{"compound": "Na₂HF", "space_group": "P4/mmm", "method": "LDA", "calculated band gap [eV]": 3.15}
{"compound": "LaCe₂Fe₃Ge₉", "space_group": "Fmm2", "method": "r2SCAN", "calculated band gap [eV]": 0.00}